We ran r²SCAN+rVV10 on CdInSbTe [Pmn21] and found that its net magnetic moment μ is 0.00 μB per atom.